Ge(SeO3)2 (space group No. 14), Cl_O defect, Wyck. 4e, frac. coords 0.29 0.71 0.59, defect's lowest-energy growth limit
functional: r2SCAN with HSE06 band edges
charge-state +1 formation energy (EF at the VB maximum): -0.33 eV
charge-state 0 formation energy (EF at the VB maximum): 2.48 eV
charge-state -1 formation energy (EF at the VB maximum): 6.53 eV

ordered Cd0.75Zn0.25S (space group No. 215), N_S defect, growth conditions giving the lowest defect formation energy
functional: r2SCAN with HSE06 band edges
charge-state +3 formation energy (EF at the VB maximum): 2.50 eV
charge-state +2 formation energy (EF at the VB maximum): 2.69 eV
charge-state 0 formation energy (EF at the VB maximum): 3.37 eV
charge-state -1 formation energy (EF at the VB maximum): 4.04 eV

ScAl3C3 (space group P63/mmc), Co on Sc's site
functional: r2SCAN with HSE06 band edges
remark: further charges may be stable
(-/2-) level relative to the valence band maximum: 0.33 eV
(-/2-) level's depth below the conduction band minimum: 0.41 eV

Al5C3N (space group No. 186), H_i defect, growth conditions giving the lowest defect formation energy
functional: r2SCAN with HSE06 band edges
remark: further charges may be stable
charge-state +1 formation energy (EF at the VB maximum): 0.29 eV
charge-state -1 formation energy (EF at the VB maximum): 2.48 eV